Computed values

Zn2TeSe (space group P4mm)
functional: HSE06 hybrid DFT
remark: doubtful: it includes the strain energy of another functional's geometry
energy of mixing from ZnTe and ZnSe in the P4/nmm structure: 12.82 meV/atom